Calculated properties

Compound & Case & Functional & Remark & Final-state contribution to the Al 2p3/2 core-level shift relative to the substrate peak [eV] \\
\hline
F-covered AlN(0001) (3 F per 4 topmost Al) & surface Al atom (bonded to 3 N and 2 F; 1.7 Å below the adsorbate-free surface's top heavy atom) beside reacted SiCl4 (split into Cl3Si (on F) and Cl (on Al)), adsorbate coverage of 1.00 per nm² & r²SCAN ΔSCF on r²SCAN+rVV10 geometries & its lab check passed, but had no case like this; the slab has an unscreened polarization field; other products may be lower & 0.29 \\